compound, symmetry, system, theory, result
AlLa, Pm-3m, -, r2SCAN-L, average volume per atom 27.3 Å^3/atom
trigonal InGa₂AlAs₄, "P3m1, no. 156", -, r2SCAN meta-GGA, average volume per atom 24.2 Å^3/atom
orthorhombic SiSSe, "Cmmm, no. 65", at a pressure of 8 GPa, r2SCAN+D3(BJ), average volume per atom 19.7 Å^3/atom
rhombohedral MgZnTe₂, "R3m, no. 160", biaxially strained by -0.75% in the (0001) plane, HSE06 hybrid DFT, theoretical min. direct gap 2.325 eV